Simulation summary

[SevenNet-l3i5+D3(BJ) (machine-learned potential)] Al2Se5Zn2 in P-3m1, #164: frequency of the lowest Γ-point optical mode (negative values denote imaginary frequencies) = -73.77 cm-1
[DFT (r2SCAN)] BaZnOSe in P63mc: frequency of the lowest Γ-point optical mode (negative values denote imaginary frequencies) = 46.10 cm-1, average high-frequency dielectric constant = 4.956, n_avg (long-wavelength limit, mean over directions) = 2.226, n_e − n_o = -0.255